Compound  Symmetry  System  Theory  Remark  Result
clean C54-TiSi2(001) surface  -  MoCl5 adsorbed on a full inhibitor layer of acetic acid (bound by AcOH → C2H3O2* + H*; 3.2 per nm²), less one molecule per cell,, A = 1.57 nm² per cell  optB88-vdW//r2SCAN+rVV10  not checked against measurements; the slab has a lower form  molecular E_ads, negative for exothermic adsorption -3.85 eV
Cu2O(100) slab with 5.6 bridge-bonded OH per nm² (native Cu oxide model)  -  reaction O-H* + butanal → O-(butanal·H)*, at a gas pressure of 10 Pa, in a 1.43 nm² simulation cell  transition-state theory on rev-vdW-DF2//r2SCAN+rVV10  this method missed its lab check on sticking probabilities; the product can fall back, so it assumes a further step that takes 1 s  base-10 logarithm of the per-site net rate in s⁻¹ at 150 °C, assuming no competing reactions -9.8; base-10 logarithm of the per-site net rate in s⁻¹ at 250 °C, assuming no competing reactions -8.2; base-10 logarithm of the per-site net rate in s⁻¹ at 350 °C, assuming no competing reactions -8.7; base-10 logarithm of the per-site net rate in s⁻¹ at 450 °C, assuming no competing reactions -9.5
Si(100)-(2×1) passivated with one H per dimer atom (two per dimer) at an adsorbed HCl coverage of 1.7 per nm²  -  surface area of 1.18 nm² per cell  r2SCAN+rVV10  a rebuilt layer, which a real surface needn't reach; from a provisional projection  average Cl–Si ICOHP of added Cl bonded to 1 Si -6.96 eV; mean ICOBI per Cl–Si bond, added Cl with 1 Si neighbors 0.88
F + Pt system (two neutral atoms in free space)  -  lowest-lying state found, classical elastic scattering, repulsive part of the interaction, vs. relative kinetic energy  scalar-relativistic Hartree-Fock  not checked against measurements  elastic momentum-transfer cross section Q_m at 100 eV 3.15 Å²; elastic momentum-transfer cross section Q_m at 300 eV 1.93 Å²; elastic momentum-transfer cross section Q_m at 1000 eV 1.02 Å²; elastic momentum-transfer cross section Q_m at 3000 eV 0.503 Å²
m-zirconium oxide  -  interstitial O, charge -1, spin 1/2, about C1 symmetry, nucleus: Zr with 7 O at 2.06 to 2.29 Å, 3.19 Å from the atom with the most spin  r2SCAN on HSE06 geometries  this charge is never the stable one; the sign means little, as η is near 1  quadrupolar coupling constant of ⁹¹Zr -20.7 MHz
layered hexagonal Al0.67Sc0.33N doped with 8.33 cat% La, held flat  -  in-plane lattice fixed to that of wurtzite (0001) at +1% biaxial strain, one Al28Sc16La4N48 special quasirandom structure  r2SCAN+rVV10  -  V/N_cation 22.71 Å³; lattice parameter ratio c/a 1.379; average in-plane normal stress, (σ_1 + σ_2)/2, tension positive -17.4 GPa
trigonal CaAl2Si2  P-3m1  DFT-r2SCAN optimised crystal structure  r2SCAN  -  ⟨v_F⟩ 4.28 ×10⁵ m/s
O vacancy near the amorphous Hf0.5Zr0.5O2/amorphous SiO2 interface  -  interface 1, depth 3.1 Å into a-SiO2, 2 silicon neighbors  r2SCAN  one site in one model; a metastable level in HSE06; a nearby site is lower; a lower state of another sort isn't counted; the same calculation in HSE06 missed its lab check  Fermi level above the amorphous Hf0.5Zr0.5O2 VBM at which charge states +1 and 0 have equal formation energy 1.45 eV
α-cristobalite SiO2(101) with 4.9 F per nm²  -  ligand transfer F* + SiCl(CH3)3 → Cl* + SiF(CH3)3, which hands Cl to a top Si atom (originally bonded to 3 O and 1 F), 1.63 nm² cell  transition-state theory on RPBE//r2SCAN+rVV10  r2SCAN+rVV10 missed its lab check on barriers  log10 of the gas-surface reaction rate per open site in s⁻¹ at 1 Torr and 150 °C, gas phase as the initial state -27.6; log10 of the gas-surface reaction rate per open site in s⁻¹ at 1 Torr and 250 °C, gas phase as the initial state -22.3; log10 of the gas-surface reaction rate per open site in s⁻¹ at 1 Torr and 350 °C, gas phase as the initial state -18.6
monoclinic Al7BN8  Cm  Zr dopant on a B site, ordered phase of the alloy  r2SCAN with HSE06 band edges  such peaks were too low in GaN; this method missed its lab check on levels  free-to-bound emission peak (radiative hole capture, initial q = 0) 3.42 eV
aqueous [Sb(OH)2(H2O)2]⁺  -  seesaw, singlet  ωB97M-V/SMD//B3LYP-D4 with 12 explicit outer waters  -  ⟨Σq_IAO⟩ of the outer waters 0.28 e
wurtzite Ga0.75Sc0.25N with 8.33% Al on the cation sublattice  -  0 GPa, Ga32Sc12Al4N48 quasirandom supercell, single configuration, one polar domain  PBEsol  not checked against measurements  e33 1.57 C/m²; e31 -0.54 C/m²; e15 -0.27 C/m²; effective piezoelectric stress coefficient e31,f of a clamped film -1.27 C/m²